Calculated properties

KSbClF3 (Pbca, No. 61) by DFT-r2SCAN -> theoretical minimum vertical gap between the valence and conduction bands 5.13 eV, theoretical energy gap including spin-orbit interaction 5.00 eV
PuAg2Cl6 (P4_2/mnm, No. 136) by r2SCAN+U -> theoretical minimum vertical gap between the valence and conduction bands 0.64 eV, theoretical energy gap including spin-orbit interaction 0.72 eV
V2ZrBaO8 (P-3m1, No. 164) by DFT-HSE06 -> theoretical minimum vertical gap between the valence and conduction bands 4.55 eV, theoretical energy gap including spin-orbit interaction 4.53 eV
InPO4 (C2221) by DFT-HSE06 -> theoretical minimum vertical gap between the valence and conduction bands 5.19 eV, theoretical energy gap including spin-orbit interaction 4.79 eV [experimental value: InPO4 (orthorhombic, Cmcm): band gap = 4.5 eV]
GdBi3O4Br4 (P4mm) by r2SCAN+rVV10 -> theoretical minimum vertical gap between the valence and conduction bands 2.78 eV, theoretical energy gap including spin-orbit interaction 2.01 eV
Dy3WO9B (P6_3, No. 173) by DFT-HSE06 (remark: 4f levels left out) -> theoretical minimum vertical gap between the valence and conduction bands 4.95 eV, theoretical energy gap including spin-orbit interaction 4.83 eV, theoretical direct gap E_g,dir with spin-orbit coupling included 4.87 eV
ZnNa2PH (P2_1/m, No. 11) by DFT-HSE06 -> theoretical minimum vertical gap between the valence and conduction bands 2.52 eV, theoretical energy gap including spin-orbit interaction 2.23 eV
BiYbLi (P6_3mc, No. 186) by DFT-HSE06 -> theoretical minimum vertical gap between the valence and conduction bands 0.26 eV, theoretical energy gap including spin-orbit interaction 0.00 eV